compound  method  result
substitutional Ga at a site 0.7 Å below the Ru(10-10) surface  rev-vdW-DF2  height h of Ga above the top atoms of the bare surface -0.35 angstrom; Ga off-centering distance 0.33 angstrom; r(Ga–nearest Ru) 2.61 angstrom; Bader charge on Ga 0.34 e; maximum host-atom displacement 0.06 angstrom
Ga in place of one Ru atom 4.3 Å below the Al-terminated RuAl(100) surface  rev-vdW-DF2  height h of Ga above the top atoms of the bare surface -4.29 angstrom; Ga off-centering distance 0.01 angstrom; r(Ga–nearest Al) 2.71 angstrom; r(Ga–nearest Ru) 2.91 angstrom; Bader charge on Ga -0.46 e; maximum host-atom displacement 0.15 angstrom